Crystal & Symmetry & Theory & Result \\
\hline
monoclinic SrSc$_2$Si$_3$O$_{10}$ & P2$_1$/m, No. 11 & DFT (r2SCAN) & elastic constant C$_{44}$ 50.3 GPa; elastic constant C$_{55}$ 68.2 GPa; elastic constant C$_{66}$ 58.5 GPa; elastic constant C$_{15}$ -13.5 GPa; elastic constant C$_{25}$ 11.5 GPa; elastic constant C$_{35}$ -16.2 GPa \\
triclinic C$_9$H$_{11}$BO$_4$ & P$\bar{1}$, No. 2 & r²SCAN+rVV10 & elastic constant C$_{11}$ 19.1 GPa; elastic constant C$_{12}$ 13.6 GPa; elastic constant C$_{13}$ 9.7 GPa; elastic constant C$_{22}$ 34.0 GPa; elastic constant C$_{23}$ 15.9 GPa; elastic constant C$_{33}$ 23.6 GPa \\
monoclinic Ba$_2$Nb$_2$O$_7$ & C2/m, No. 12 & DFT (r2SCAN) & elastic constant C$_{44}$ 25.4 GPa; elastic constant C$_{55}$ 29.7 GPa; elastic constant C$_{66}$ 18.3 GPa; elastic constant C$_{15}$ -10.7 GPa; elastic constant C$_{25}$ 19.2 GPa; elastic constant C$_{35}$ 5.8 GPa \\
orthorhombic FeAl$_2$ & Pnma, No. 62 & DFT (r2SCAN) & elastic constant C$_{44}$ 54.5 GPa; elastic constant C$_{55}$ 63.3 GPa; elastic constant C$_{66}$ 108 GPa \\